{"formula": "O vacancy near the interface between monoclinic ZrO2(001) and amorphous SiO2, ZrO2 on top", "case": "z = 1.9 Å into a-SiO2 (z = 0 at interface 2), bonding neighbors: 2 Si", "xc": "TASK", "remark": "one site in one model; not converged with the cell's size; the same calculation in HSE06 missed its lab check", "E(+2/0) − Ev, m-ZrO2 [eV]": 1.99}